Calculated properties

We ran HSE06 on r²SCAN geometries on an O atom (bonded to 2 Ga and 1 Zn; 3.97 Å from the defect) at interstitial H (charge +1; as a hydroxyl; nearest metals Zn at 2.3 Å, Ga at 2.4 Å, Ga at 2.9 Å, Zn at 3.0 Å and Ga at 3.1 Å) in a-GaZnO (Ga:Zn = 2:1) (remark: such values missed their lab check; a learned potential made the glass; includes a lasting rearrangement of the glass) and found that its quadrupole coupling C_Q of ¹⁷O is 5.80 MHz.